Li2SrCaSb2 (space group No. 164) / HSE06 / calculated band gap 1.0 eV
BaMgS2 (space group No. 59) / r2SCAN+rVV10 / elastic modulus c11 73.9 GPa / elastic modulus c12 39.0 GPa / elastic modulus c13 36.8 GPa / elastic modulus c22 111 GPa / elastic modulus c23 27.6 GPa / elastic modulus c33 106 GPa